Simulation summary

## [Sn(C₂H₇O₇P₂)(H₂O)₄]⁺(aq), roughly square pyramidal, singlet, ligand bound by 1 phosphoryl O, protonated at alcohol O and phosphoryl O ×3; ligand, in any protonation state: 1-hydroxyethane-1,1-diphosphonate
ωB97M-V/SMD//B3LYP-D4 with no outer waters results
WBO(Sn–O, ligand phosphoryl): 0.43
smallest Wiberg bond order among the Sn–OH2 bonds: 0.11
highest Wiberg bond index (WBI) between Sn and a coordinated water molecule: 0.36

## 6-atom Pd cluster on the Pt(111) surface, adsorption only, no surface reaction
DFT (PBEsol) results
remark: the same calculation in r2SCAN+rVV10 missed its lab check
ΔE(upright or heaped − flat-lying): 0.84 eV

## near-interface V_N, Si₃N₄ on the polar faces of Al₀.₂₅Ga₀.₇₅N, 5.0 Å into the amorphous Si3N4 from interface 1, the metal face, (0001), of Al0.25Ga0.75N against Si3N4, at a site bonded to 3 Si, Fermi level at the VBM of Al0.25Ga0.75N, against N2 molecules
DFT (r2SCAN) results
remark: one site in one model; includes a wider rearrangement of the stack; its rebonding leaves an atom further out short of a bond; not checked against measurements
ΔH_f (q = +3): -3.43 eV

## Cl-terminated Si(100)-(2×1), one Cl per dimer atom, etch step (*Si)2(*SiCl)SiCl + Cl(g) → (*Si)(*SiCl)SiCl2 + *Si• (Cl• breaking the Si-Si back bond; biaxially strained by +2%), 1.23 nm² surface cell
transition-state theory on HSE06-D3(BJ)//r2SCAN+rVV10 with a CCSD(T) cluster correction results
remark: this method missed its lab check on barriers; a barrierless path may exist; semilocal DFT tends to lower or remove radicals' barriers; the saddle may be that of another motion; without the halogen atom's spin-orbit coupling
log10 of the reaction rate per free site (s⁻¹) from the gas at 1 Torr and 25 °C: 3.5
log10 of the reaction rate per free site (s⁻¹) from the gas at 1 Torr and 250 °C: 3.7
log10 of the reaction rate per free site (s⁻¹) from the gas at 1 Torr and 600 °C: 3.9